Calculated properties

crystal  system  method  force on the MoF group directed back towards the surface at 145.31 fs [eV/Å]  force on the MoF group directed back towards the surface at 187.81 fs [eV/Å]  force on the MoF group directed back towards the surface at 253.19 fs [eV/Å]
initially clean Mo(110) with 4.8 F atoms added per nm²  recoil ejection of MoF from the surface, collective kick of the MoF unit (shared ligands in) along the surface normal, outward, 10 Mo–Mo, 1 Mo–F and 2 F–Mo bonds to the surface, Mo at −1.37 Å relative to the highest atom, 0.84 nm² cell, 0 K, one 9.81 eV trajectory  r2SCAN molecular dynamics  1.29  0.80  0.24